Simulation summary

## Ti-Ni-Al-Bi compound Ti2Ni2AlBi (space group I-42d, tetragonal)
DFT-HSE06 results
theoretical VBM–CBM gap: 0.66 eV

## tetragonal Y<sub>2</sub>Fe<sub>3</sub>CoSi<sub>4</sub> (space group P-4m2)
DFT-r2SCAN results
second-order elastic constant C<sub>11</sub>: 207 GPa
second-order elastic constant C<sub>12</sub>: 89.7 GPa
second-order elastic constant C<sub>13</sub>: 76.8 GPa
second-order elastic constant C<sub>33</sub>: 219 GPa
second-order elastic constant C<sub>44</sub>: 90.5 GPa
second-order elastic constant C<sub>66</sub>: 105 GPa

## monoclinic Y<sub>3</sub>PtAl<sub>3</sub> (space group C2/m)
DFT-r2SCAN results
enthalpy of formation: -0.77 eV/atom

## monoclinic C<sub>10</sub>H<sub>16</sub>Cl<sub>6</sub> (space group C2/c)
r²SCAN+rVV10 results
electron effective mass along [010]: 1.5 m_0
electron mass parallel to the a-axis: 2.2 m_0

## orthorhombic Na<sub>2</sub>B<sub>2</sub>S<sub>5</sub> (space group Pnma)
DFT-HSE06 results
theoretical VBM–CBM gap: 3.71 eV

## monoclinic C<sub>10</sub>H<sub>12</sub>CuN<sub>8</sub>S<sub>2</sub> (space group P2<sub>1</sub>/c)
r²SCAN+rVV10 results
magnetic moment on the copper atom: 0.67 μ_B

## cubic Sc<sub>6</sub>Sn<sub>2</sub>B (space group Fm-3m), 119Sn Mössbauer spectrum
DFT-r2SCAN results
Sn Mössbauer isomer shift with respect to CaSnO<sub>3</sub> or SnO<sub>2</sub>: 1.61 mm/s
tin quadrupole splitting Δ: 0.00 mm/s

## rhombohedral La<sub>3</sub>Pt<sub>8</sub>Ag (space group R3m)
DFT-r2SCAN results
average partial charge on lanthanum by Bader partitioning: 1.61 e
average partial charge on platinum by Bader partitioning: -0.61 e
average partial charge on silver by Bader partitioning: 0.04 e